Calculated properties

NaLiLa2O4 [I-4m2]; HSE; calculated least direct gap: 4.46 eV
K2Be5H12 [Cm]; HSE; calculated least direct gap: 3.93 eV